Calculated properties

formula  space group  method  result
Na$_2$InAlF$_6$  R3, rhombohedral  r2SCAN meta-GGA  mean Bader basin volume (Na) 8.4 Å³; mean Bader basin volume (In) 28.6 Å³; mean Bader basin volume (Al) 3.0 Å³; mean Bader basin volume (F) 15.7 Å³
Y$_2$Ru$_5$Ga$_9$  I4/mmm, tetragonal  r2SCAN meta-GGA  mean Bader basin volume (Y) 14.6 Å³; mean Bader basin volume (Ru) 18.5 Å³; mean Bader basin volume (Ga) 14.4 Å³
Ti$_8$Bi  I4/mmm, tetragonal  r2SCAN meta-GGA  mean Bader basin volume (Ti) 16.4 Å³; mean Bader basin volume (Bi) 30.4 Å³
Pr3Os  Pnma  r2SCAN meta-GGA  mean Bader basin volume (Pr) 28.7 Å³; mean Bader basin volume (Os) 35.8 Å³
Ta9O21(AsO4)  I-4  r2SCAN meta-GGA  mean Bader basin volume (Ta) 9.3 Å³; mean Bader basin volume (As) 7.3 Å³; mean Bader basin volume (O) 14.8 Å³
CuP$_4$Se$_3$I  Cmce, orthorhombic  r2SCAN+rVV10  mean Bader basin volume (Cu) 14.8 Å³; mean Bader basin volume (P) 21.0 Å³; mean Bader basin volume (Se) 30.7 Å³; mean Bader basin volume (I) 40.5 Å³
Zr$_2$Rh$_5$In  Pbam, orthorhombic  r2SCAN meta-GGA  mean Bader basin volume (Zr) 12.2 Å³; mean Bader basin volume (Rh) 17.5 Å³; mean Bader basin volume (In) 15.6 Å³
AmMgH$_4$  Cmc2$_1$, orthorhombic  r2SCAN meta-GGA  mean Bader basin volume (Am) 22.1 Å³; mean Bader basin volume (Mg) 5.7 Å³; mean Bader basin volume (H) 10.0 Å³
AgIr5S8  F-43m  r2SCAN meta-GGA  mean Bader basin volume (Ag) 20.4 Å³; mean Bader basin volume (Ir) 17.0 Å³; mean Bader basin volume (S) 18.0 Å³
La$_3$Mg$_2$Rh$_3$  P6$_3$/mcm, hexagonal  r2SCAN meta-GGA  mean Bader basin volume (La) 24.6 Å³; mean Bader basin volume (Mg) 7.1 Å³; mean Bader basin volume (Rh) 30.9 Å³
ScIrIn  P-62m, hexagonal  r2SCAN meta-GGA  mean Bader basin volume (Sc) 10.9 Å³; mean Bader basin volume (Ir) 25.7 Å³; mean Bader basin volume (In) 19.2 Å³
MgCr$_3$(SO$_4$)$_6$  P1, triclinic  r2SCAN+U  mean Bader basin volume (Mg) 5.3 Å³; mean Bader basin volume (Cr) 7.5 Å³; mean Bader basin volume (S) 3.5 Å³; mean Bader basin volume (O) 15.4 Å³
NaCe$_2$Br$_6$  P-31m, trigonal  r2SCAN+U  mean Bader basin volume (Na) 10.6 Å³; mean Bader basin volume (Ce) 23.0 Å³; mean Bader basin volume (Br) 43.9 Å³
Y$_4$SnGeTe$_2$  I-4m2, tetragonal  r2SCAN+rVV10  mean Bader basin volume (Y) 17.0 Å³; mean Bader basin volume (Sn) 41.8 Å³; mean Bader basin volume (Ge) 38.1 Å³; mean Bader basin volume (Te) 40.2 Å³
BaCuIn$_2$  Cmcm, orthorhombic  r2SCAN meta-GGA  mean Bader basin volume (Ba) 29.8 Å³; mean Bader basin volume (Cu) 19.2 Å³; mean Bader basin volume (In) 29.9 Å³
Sr$_3$Au$_2$Al$_3$  Cmcm, orthorhombic  r2SCAN meta-GGA  mean Bader basin volume (Sr) 21.5 Å³; mean Bader basin volume (Au) 39.4 Å³; mean Bader basin volume (Al) 23.7 Å³
Mg$_2$ZrSn  P4/mmm, tetragonal  r2SCAN meta-GGA  mean Bader basin volume (Mg) 7.9 Å³; mean Bader basin volume (Zr) 29.2 Å³; mean Bader basin volume (Sn) 39.9 Å³
Y5Ir4Pd  P4/mmm  r2SCAN meta-GGA  mean Bader basin volume (Y) 14.0 Å³; mean Bader basin volume (Ir) 26.6 Å³; mean Bader basin volume (Pd) 25.8 Å³
Fr$_2$Pa$_2$S$_5$  Cmce, orthorhombic  r2SCAN+rVV10  mean Bader basin volume (Fr) 39.2 Å³; mean Bader basin volume (Pa) 19.2 Å³; mean Bader basin volume (S) 27.1 Å³
Y$_8$C$_3$As$_2$  C2/m, monoclinic  r2SCAN meta-GGA  mean Bader basin volume (Y) 20.2 Å³; mean Bader basin volume (C) 22.7 Å³; mean Bader basin volume (As) 42.5 Å³
BaSr$_2$CaSe$_4$  P2/m, monoclinic  r2SCAN+rVV10  mean Bader basin volume (Ba) 26.4 Å³; mean Bader basin volume (Sr) 19.7 Å³; mean Bader basin volume (Ca) 15.1 Å³; mean Bader basin volume (Se) 41.3 Å³
Zr$_4$MnN$_2$  Cmcm, orthorhombic  r2SCAN meta-GGA  mean Bader basin volume (Zr) 14.9 Å³; mean Bader basin volume (Mn) 23.1 Å³; mean Bader basin volume (N) 12.9 Å³
HfNbMn  I4mm, tetragonal  r2SCAN meta-GGA  mean Bader basin volume (Hf) 15.7 Å³; mean Bader basin volume (Nb) 17.8 Å³; mean Bader basin volume (Mn) 16.1 Å³
Fe5Pt  Cmmm  r2SCAN meta-GGA  mean Bader basin volume (Fe) 11.3 Å³; mean Bader basin volume (Pt) 18.9 Å³
SrCa$_3$Pt  Cmmm, orthorhombic  r2SCAN meta-GGA  mean Bader basin volume (Sr) 33.2 Å³; mean Bader basin volume (Ca) 28.0 Å³; mean Bader basin volume (Pt) 53.3 Å³
Ag$_2$BiAlSe$_4$  Pmn2$_1$, orthorhombic  r2SCAN+rVV10  mean Bader basin volume (Ag) 23.3 Å³; mean Bader basin volume (Bi) 28.5 Å³; mean Bader basin volume (Al) 6.3 Å³; mean Bader basin volume (Se) 33.3 Å³
Ca$_5$NbN$_5$  Pbcm, orthorhombic  r2SCAN meta-GGA  mean Bader basin volume (Ca) 13.4 Å³; mean Bader basin volume (Nb) 12.5 Å³; mean Bader basin volume (N) 19.8 Å³
C$_{12}$H$_{12}$MnN$_{10}$O$_2$  P2$_1$/c, monoclinic  r2SCAN+rVV10  mean Bader basin volume (Mn) 10.5 Å³; mean Bader basin volume (C) 9.9 Å³; mean Bader basin volume (O) 18.4 Å³; mean Bader basin volume (N) 13.3 Å³; mean Bader basin volume (H) 5.0 Å³
Sc$_2$Rh$_3$Sn  P-3m1, trigonal  r2SCAN meta-GGA  mean Bader basin volume (Sc) 9.8 Å³; mean Bader basin volume (Rh) 20.4 Å³; mean Bader basin volume (Sn) 17.7 Å³
Y$_2$Co$_3$Si  R-3m, rhombohedral  r2SCAN meta-GGA  mean Bader basin volume (Y) 14.3 Å³; mean Bader basin volume (Co) 15.7 Å³; mean Bader basin volume (Si) 18.0 Å³
YRhInGa4  P4/mmm  r2SCAN meta-GGA  mean Bader basin volume (Y) 15.3 Å³; mean Bader basin volume (Rh) 20.0 Å³; mean Bader basin volume (In) 23.8 Å³; mean Bader basin volume (Ga) 18.3 Å³
orthorhombic Ag2ScAlSe4  Pmn2_1  r2SCAN+rVV10  mean Bader basin volume (Ag) 23.4 Å³; mean Bader basin volume (Sc) 12.6 Å³; mean Bader basin volume (Al) 6.2 Å³; mean Bader basin volume (Se) 34.8 Å³